Y6RuBi2 (P-62m) by r²SCAN+rVV10 -> per-atom electron population of the occupied Y(4d) states 2.0, mean energy of the filled yttrium 4d states measured from the Fermi level -1.70 eV, per-atom electron population of the occupied Ru(4d) states 7.5, mean energy of the filled ruthenium 4d states measured from the Fermi level -1.95 eV, per-atom electron population of the occupied Bi(6s) states 1.6, mean energy of the filled bismuth 6s states measured from the Fermi level -11.35 eV
tetragonal Co-Ni-Ga compound CoNiGa<sub>2</sub> (No. 123) by DFT (r2SCAN) -> per-atom electron population of the occupied Ga(4p) states 2.4, mean energy of the filled gallium 4p states measured from the Fermi level -4.76 eV
spinel Er<sub>2</sub>MgSe<sub>4</sub> by r²SCAN+rVV10 -> per-atom electron population of the occupied Er(5d) states 1.8, per-atom electron population of the occupied Se(4p) states 4.9, band center ε_4p − E<sub>VBM</sub> of occupied Se states -1.83 eV
monoclinic Sr<sub>6</sub>Bi<sub>2</sub>SbI<sub>3</sub> (No. 12) by r²SCAN+rVV10 -> per-atom electron population of the occupied Sb(5p) states 5.0, band center ε_5p − E<sub>VBM</sub> of occupied Sb states -0.90 eV, per-atom electron population of the occupied I(5p) states 5.7, band center ε_5p − E<sub>VBM</sub> of occupied I states -4.14 eV
KNpF4 (Cmmm) by r²SCAN+U -> per-atom electron population of the occupied F(2p) states 5.6, band center ε_2p − E<sub>VBM</sub> of occupied F states -5.59 eV
Ba3Ir2NbO9 (P63/mmc) by DFT (r2SCAN) -> per-atom electron population of the occupied Ba(5p) states 5.9, band center ε_5p − E<sub>VBM</sub> of occupied Ba states -12.47 eV, per-atom electron population of the occupied Ir(5d) states 6.8, band center ε_5d − E<sub>VBM</sub> of occupied Ir states -3.57 eV, per-atom electron population of the occupied Nb(4d) states 2.6, band center ε_4d − E<sub>VBM</sub> of occupied Nb states -5.41 eV
tetragonal La-Pd-Ga compound LaPd<sub>4</sub>Ga<sub>8</sub> (No. 139) by DFT (r2SCAN) -> per-atom electron population of the occupied La(5d) states 2.3, mean energy of the filled lanthanum 5d states measured from the Fermi level -2.76 eV, per-atom electron population of the occupied La(4f) states 0.2, mean energy of the filled lanthanum 4f states measured from the Fermi level -2.25 eV, per-atom electron population of the occupied Pd(4d) states 9.2, mean energy of the filled palladium 4d states measured from the Fermi level -3.75 eV
monoclinic Ba<sub>2</sub>CaAs<sub>2</sub> (barium calcium arsenide) (No. 14) by r²SCAN+rVV10 -> per-atom electron population of the occupied Ba(5p) states 6.0, band center ε_5p − E<sub>VBM</sub> of occupied Ba states -13.07 eV, per-atom electron population of the occupied As(4s) states 1.8, band center ε_4s − E<sub>VBM</sub> of occupied As states -8.80 eV, per-atom electron population of the occupied As(4p) states 5.0, band center ε_4p − E<sub>VBM</sub> of occupied As states -0.77 eV
rhombohedral PbMnIn<sub>2</sub>I<sub>6</sub> (lead manganese indium iodide) (No. 146) by r²SCAN+U+rVV10 -> per-atom electron population of the occupied Pb(6s) states 2.0, band center ε_6s − E<sub>VBM</sub> of occupied Pb states -7.34 eV, per-atom electron population of the occupied Pb(6p) states 1.6, per-atom electron population of the occupied Mn(3d) states 5.3, band center ε_3d − E<sub>VBM</sub> of occupied Mn states -4.23 eV, per-atom electron population of the occupied In(5s) states 2.0
Li4Mn3Cr(PO4)4 (Pm) by r²SCAN+U -> per-atom electron population of the occupied Mn(3d) states 5.2, band center ε_3d − E<sub>VBM</sub> of occupied Mn states -3.83 eV, per-atom electron population of the occupied Cr(3d) states 4.4, band center ε_3d − E<sub>VBM</sub> of occupied Cr states -1.84 eV, per-atom electron population of the occupied P(3p) states 1.1, band center ε_3p − E<sub>VBM</sub> of occupied P states -8.12 eV
hexagonal Hf-Zr-Ni-Bi compound Hf<sub>3</sub>Zr<sub>3</sub>NiBi<sub>2</sub> (No. 189) by DFT (r2SCAN) -> per-atom electron population of the occupied Hf(5d) states 3.1, mean energy of the filled hafnium 5d states measured from the Fermi level -1.79 eV, per-atom electron population of the occupied Zr(4d) states 3.2, mean energy of the filled zirconium 4d states measured from the Fermi level -1.69 eV, per-atom electron population of the occupied Ni(3d) states 8.7, mean energy of the filled nickel 3d states measured from the Fermi level -2.61 eV
MgTi2NiPt2Zn2 (P-4m2) by DFT (r2SCAN) -> per-atom electron population of the occupied Ti(3d) states 3.1, mean energy of the filled titanium 3d states measured from the Fermi level -2.17 eV, per-atom electron population of the occupied Ni(3d) states 8.8, mean energy of the filled nickel 3d states measured from the Fermi level -2.31 eV, per-atom electron population of the occupied Pt(5d) states 9.0, mean energy of the filled platinum 5d states measured from the Fermi level -4.09 eV